Calculated properties

| Compound | Symmetry | Method | Result |
|---|---|---|---|
| Ac3AgHg2 | Cmmm, orthorhombic | r²SCAN | Ac 6d electron count per atom (filled states) 2.5; mean energy of the filled actinium 6d states measured from the Fermi level -2.16 eV; Ac 5f electron count per atom (filled states) 0.4; mean energy of the filled actinium 5f states measured from the Fermi level -2.15 eV; Ag 4d electron count per atom (filled states) 9.7; mean energy of the filled silver 4d states measured from the Fermi level -5.08 eV |
| Sc2Ir3Al | P63/mmc, hexagonal | r²SCAN | Sc 3d electron count per atom (filled states) 1.8; mean energy of the filled scandium 3d states measured from the Fermi level -2.31 eV; Ir 5d electron count per atom (filled states) 8.1; mean energy of the filled iridium 5d states measured from the Fermi level -2.95 eV; Al 3p electron count per atom (filled states) 2.3; mean energy of the filled aluminum 3p states measured from the Fermi level -3.96 eV |
| ordered ZrCuSn0.5Si0.5As | P-4m2, tetragonal | r²SCAN | Sn 5p electron count per atom (filled states) 2.7; mean energy of the filled tin 5p states measured from the Fermi level -4.11 eV; Si 3p electron count per atom (filled states) 2.9; mean energy of the filled silicon 3p states measured from the Fermi level -3.78 eV; As 4s electron count per atom (filled states) 1.6; mean energy of the filled arsenic 4s states measured from the Fermi level -12.32 eV |
| Ba2CuAu6Ga | R-3m, rhombohedral | r²SCAN | Ba 5p electron count per atom (filled states) 6.0; mean energy of the filled barium 5p states measured from the Fermi level -14.26 eV; Cu 3d electron count per atom (filled states) 9.8; mean energy of the filled copper 3d states measured from the Fermi level -2.79 eV; Au 5d electron count per atom (filled states) 9.8; mean energy of the filled gold 5d states measured from the Fermi level -4.63 eV |
| Hf2V3Ga | R-3m, rhombohedral | r²SCAN | Ga 4p electron count per atom (filled states) 2.7; mean energy of the filled gallium 4p states measured from the Fermi level -2.83 eV |
| YbPtAl | Pnma, orthorhombic | r²SCAN | Yb 5d electron count per atom (filled states) 1.9; mean energy of the filled ytterbium 5d states measured from the Fermi level -3.40 eV; Yb 4f electron count per atom (filled states) 13.7; mean energy of the filled ytterbium 4f states measured from the Fermi level -0.34 eV; Pt 5d electron count per atom (filled states) 9.0; mean energy of the filled platinum 5d states measured from the Fermi level -3.84 eV |
| Ba2Zn2Sb3 | C2/m, monoclinic | r2SCAN+rVV10 | Ba 5p electron count per atom (filled states) 6.0; mean energy of the filled barium 5p states measured from the Fermi level -13.98 eV; Zn 3d electron count per atom (filled states) 10; mean energy of the filled zinc 3d states measured from the Fermi level -7.62 eV; Sb 5s electron count per atom (filled states) 1.8; mean energy of the filled antimony 5s states measured from the Fermi level -9.36 eV |
| NbV2Sn | P4/mmm | r²SCAN | Sn 5p electron count per atom (filled states) 3.1; mean energy of the filled tin 5p states measured from the Fermi level -3.71 eV |